Q: What does r²SCAN give for Ta4Mn5Al (P4/mmm, no. 123)?
A: The on-site magnetic moment m_Al is -0.11 μB.